Simulation summary

According to HSE06 on r2SCAN geometries, an O atom (bonded to 3 Ga and 1 Zn; 3.21 Å from the defect) at an O vacancy (charge 0; the missing O was bonded to 1 Ga and 3 Zn; nearest metals Ga at 1.6 Å, Zn at 1.8 Å, Zn at 1.8 Å, Zn at 3.1 Å and Ga at 3.4 Å) in InGaZnO$_4$ (amorphous, quench rate = 3 K/ps) (remark: such values missed their lab check; a learned potential made the glass) has a ¹⁷O C_Q of -3.88 MHz.